Y5P4S, (100)-oriented slab, approximately 9 Å thick, {310} in cubic notation, with scandium replacing the outermost yttrium
functional: DFT-PBEsol
E_vac − E_F: 3.83 eV

MgCuP (10-10) (P-62m), d_slab = 21.7 Å
functional: BEEF-vdW
remark: doubtful
E_vac − E_F: 3.28 eV

Hf3Ti2C2N3 (Imm2), (010) surface, 4.5 Å film
functional: DFT-HSE06
E_vac − E_F: 2.30 eV

Ta2Nb9 (001) (C2/m), d_slab = 6.2 Å
functional: DFT-HSE06
E_vac − E_F: 3.69 eV

Y2ScAg (110) (P4/mmm), d_slab = 4.9 Å
functional: r²SCAN+rVV10
E_vac − E_F: 2.88 eV

RuAl8 (001) (I4/mmm), d_slab = 7.8 Å
functional: DFT (LDA)
E_vac − E_F: 4.34 eV

Zr2NiAsP (11-20) (P6_3/mmc), d_slab = 3.8 Å
functional: BEEF-vdW
E_vac − E_F: 4.33 eV

Pd8Si2P (110) (C2/m), d_slab = 7.7 Å
functional: DFT-HSE06
E_vac − E_F: 4.50 eV

Pt4S2Se3Te3, Sb_Te (site 1 of 3) in a sheet, 1 in every 6 substituted
functional: rVV10
remark: doubtful
E_vac − E_F: 4.66 eV

CoPdNi2 (100) (I-4m2), d_slab = 3.6 Å
functional: rMS-RPBEl
E_vac − E_F: 4.68 eV

Hf2Pt2GaBi, (110)-oriented slab, around 9 angstroms thick, outermost bismuth swapped out for antimony
functional: DFT-PBEsol
E_vac − E_F: 4.17 eV

TaNi7As2 (100) (I4/mmm), d_slab = 7.3 Å
functional: DFT-r2SCAN
E_vac − E_F: 4.58 eV

MnFe2PdNi2, (110)-oriented slab, roughly 7 angstroms thick, using the ordered phase's crystallographic axes
functional: DFT (LDA)
E_vac − E_F: 4.58 eV

BaAlSiF (100) (P4/nmm), d_slab = 12.6 Å
functional: DFT-PBEsol
E_vac − E_F: 3.38 eV

Ti2NbRh3 (P4/mmm), (110) surface, 6.2 Å film
functional: rMS-RPBEl
E_vac − E_F: 4.09 eV

Ti2Ta5 (I4/mmm), (100) surface, 6.5 Å film
functional: DFT-HSE06
remark: doubtful: the cells may differ in a second way, such as a distortion that only some of them made, so their differences needn't come from the stated change
E_vac − E_F: 3.81 eV